Simulation summary

We ran HISS on Pt10PbGe (Pmmm) and found that its theoretical E_gap is 0.0 eV. When vacancy-ordered double perovskite Rb2SeBr6 (P = 4 GPa) is calculated with DFT (PBEsol), the theoretical lowest direct bandgap is 1.711 eV. When RbGaHf2O6 (P4/mmm) ((110)-plane biaxial strain: +4.5%) is calculated with r2SCAN meta-GGA, the ⟨σ_∥⟩ (tension positive) is 12.14 GPa. We ran DFT (PBEsol) on MnFe4Pt3 (Pm) ((001)-plane biaxial strain: -2%) and found that its cell parameter a is 2.600 Å, its b is 8.302 Å, its lattice constant c is 4.557 Å, its ρ is 14.58 g/cm^3, its mean distance to the closest neighbouring atom is 2.480 Å and its distance from manganese to the closest atom in its first coordination shell is 2.401 Å. When NaGaSTe (Ima2) (at 4.5 GPa) is calculated with DFT (PBEsol), the average electron effective mass is 0.27 m_0. We ran MS1 on CoPt3Al12 (P4/mmm) (-0.75% biaxial strain in the (001) plane) and found that its volume is 14 Å3/atom. We ran HSE06 hybrid DFT on Sr2HfSe4 (P21/m) and found that its formation enthalpy is -1.8 eV/atom. When carbon ditelluride (P42/mnm) (P = 3 GPa) is calculated with DFT-LDA (remark: doubtful: it relaxed to a cell whose proportions differ from the given one's by over 8%), the DOS within ~0.2 eV of E_F is 0.109 states/eV per atom.